First-principles data

N2 on the chlorinated monoclinic HfO2(-111) slab, terminal Cl at 2.3 nm⁻² and bridging Cl at 6.9 nm⁻², molecular adsorption, coverage 0.76 nm⁻²
functional: HSE06-D3//r²SCAN+rVV10
remark: not checked against measurements
binding energy to the surface (negative if bound): -0.15 eV

a-InGaZnO (In:Ga:Zn = 5:1:6) with one O atom replaced by N, replacing O that was bonded to Zn at 1.91, 1.93, 1.94 and 1.98 Å, Fermi energy at the conduction band edge, with respect to ½N2 and ½O2
functional: HSE06 (relaxed in HSE06)
remark: a learned potential made the glass; not checked against measurements, and a related check on crystals missed; one site in one model
E^f (q = +1): 6.19 eV
E^f (q = 0): 5.01 eV
E^f (q = -1): 4.18 eV

hexagonal NbN (P-6m2), ruthenium substitutional on niobium
functional: r2SCAN
q_Bader(Ru): 0.42 e
atomic magnetic moment of ruthenium: 0.0 Bohr magnetons
relaxation volume ΔV_rel: -0.9 Å^3
closest Ru-N contact: 2.16 Å
closest Ru-Nb contact: 2.71 Å

transition state in the aqueous cleavage of the Hf-O bond of Hf(OH)3-OHf(OH)3 (a cluster model of HfO2) by acid hydrolysis with H3O⁺, 3 further explicit waters, etchant at 1 mol/L, hydrolysis; at this point: Hf-O breaks
functional: B3LYP-D4/C-PCM
d(Hf–O) for the bond to the leaving group: 3.114 Å
imaginary frequency magnitude: 74 cm⁻¹

clean Si0.5Ge0.5(001)-2×1, band of the umbrella of GeH3 bonded to Si (one mode per cell) at the reacting site after the step GeH4(g) → GeH3* + H* (at the two atoms of one dimer (bare Si and bare Si)), simulation cell of 2.5 nm²
functional: rev-vdW-DF2
remark: the product may have lower forms
harm. freq.: 747 cm⁻¹

an isolated pair of neutral Ar and Cs atoms, lowest electronic state found, spin-unrestricted
functional: scalar-relativistic r²SCAN
expectation value of S² at a separation of 3.25 Å: 0.75
expectation value of S² at a separation of 3.5 Å: 0.75
expectation value of S² at a separation of 3.75 Å: 0.75

gas-phase dissociative ionization e⁻ + YCp2 → YCp + Cp⁺ + 2 e⁻
functional: PBE0-D3(BJ)//ωB97X-D3(BJ)
remark: not checked against measurements; a ground state's spin is unsure
minimum energy thermochemically required for the reaction at 0 K: 12.52 eV

the reaction Co(CH3CH(CH3)NCHCNCH(CH3)CH3)* → Co* + CH3CH(CH3)NCHCNCH(CH3)CH3* on Si-terminated CoSi2(111)
functional: rev-vdW-DF2
remark: this method puts whole depositions too far uphill
ΔEr (each adsorbed species calculated separately): 0.25 eV

SF2 + O⁺ + 2e⁻ channel in the electron ionization of gas-phase SOF2
functional: B2GP-PLYP-D3(BJ)//ωB97X-D3(BJ)
remark: not checked against measurements
minimum energy thermochemically required for the reaction at 0 K: 19.11 eV

amorphous oxide with a metal composition of In:Ga:Zn = 4:2:3, O atom (neighbours Ga at 1.94 Å (which has 5 O), Zn at 1.96 Å (4 O), In at 2.21 Å (6 O), In at 2.25 Å (5 O); 2.45 Å from the defect) at an O vacancy (charge 0; the missing O was bonded to 3 In and 1 Zn; nearest metals In at 1.9 Å, In at 2.2 Å, Zn at 2.3 Å, In at 2.3 Å and Zn at 3.2 Å), 1 eV smearing, energy calibration from the experimental ZnO peak position
functional: r²SCAN with half a core hole
remark: not checked against measurements; a learned potential made the glass; it may ionize in a larger cell
O K-edge XAS peak cross-section (1st of 5 peaks): 1.19 Mb
cross section at the 2nd of 5 maxima in the O K-edge NEXAFS: 0.74 Mb
O K-edge XANES peak cross-section (peak 3 of 5): 0.72 Mb
maximum cross-section of the 4th of 5 peaks in the O K-edge absorption spectrum: 0.61 Mb
maximum cross-section of the 5th of 5 peaks in the O K-edge absorption spectrum: 0.57 Mb

cristobalite-like GeSe2 (I-42d), tantalum substitutional on germanium, at the chemical-potential limit giving the lowest formation energy, Δμ(Ta) = -1.97 eV, Δμ(Ge) = -0.06 eV (elemental references)
functional: r²SCAN+rVV10 with HSE06 band edges
remark: an unsure finite-size correction; not checked against measurements
E_f(q = -4, EF = E_VBM): 10.02 eV
E_f(q = -5, EF = E_VBM): 12.61 eV

elementary step SiH2N(CH3)2* + * → SiHN(CH3)2* + H* on C54-TiSi2(111) with Si termination
functional: RPBE//rev-vdW-DF2
forward activation barrier from the adsorbed reactant: 0.77 eV

AlN(0001) slab in which three of every four top aluminum atoms carry NH2 and the fourth carries NH3, reaction N-H* + MoO2(acac)2 → N-MoO2(acac)* + Hacac (MoO2(acac)2 = bis(acetylacetonato)dioxomolybdenum), surface cell area 1.00 nm², p = 10 Pa
functional: transition-state theory on optB88-vdW//r²SCAN+rVV10
remark: r2SCAN+rVV10 missed its lab check on sticking probabilities; a higher saddle may lie on the way; an unconfirmed saddle; an upper limit; from a constrained structure, not a true saddle; the polar slab has an unscreened field
log10 of the probability of reaction per gas-surface collision at 250 °C: -14.5

Ir_2 cluster on α-cristobalite SiO2(101) (2.4 OSiMe3/nm², 2.4 OH/nm²), unreacted on the surface
functional: HSE06+D3(BJ)//r²SCAN+rVV10
remark: the same calculation in r2SCAN+rVV10 missed its lab check; may include a change of the surface itself; an atom lies within the surface; rests on an intact structure that is metastable against reacting with the surface
energy of the heaped or upright form less the flat-lying form: 0.02 eV

P42/nmc tetragonal HfO2:(Nb,N), Nb on 12.5% of cation sites, N on 6.25% of anion sites, zero stress, one Hf28Nb4O60N4 special quasirandom structure (SQS)
functional: r2SCAN
remark: not checked against measurements; the tetragonal cell is distorted, and is tetragonal only on average
mean optical dielectric constant: 5.09

an O vacancy near the interface of Al2SiO5 on GaN(0001), 5.0 Å into the amorphous Al2SiO5 from interface 1, the Ga face, (0001), of GaN against Al2SiO5, total charge +1, reaction: H in the O vacancy → the vacancy + H on a nearby anion
functional: HSE06
remark: one path at one site in one model; the products have a lower arrangement; not checked against measurements
backward barrier: 0.45 eV
reaction energy, ΔE: 1.95 eV